Computed values

| crystal | system | method | remark | gallium-71 quadrupolar coupling C_Q [MHz] |
|---|---|---|---|---|
| Ga-Zn-O in the amorphous phase (Ga:Zn at. ratio 5:1) | Ga atom (bonded to 4 O at 1.81 to 1.88 Å) (the highest in coupling of 4 such), defect-free, melt-quenched sample 6 | HSE06 on r²SCAN geometries | such values missed their lab check; a learned potential made the glass | 25.0 |